The etch step (*O)3SiCl + HCl(g) + H2O(g) → (*O)2SiCl2 + *OH + H2O(g) (HCl breaking the Si-O back bond, with H2O as the proton's relay) on α-cristobalite SiO2(101) surface with 4.9 single silanols/nm² (1.63 nm² slab model) was studied in r2SCAN+rVV10, where its length of the new Si-Cl bond in the product equals 2.05 Å and its length of the new O-H bond in the product equals 0.96 Å.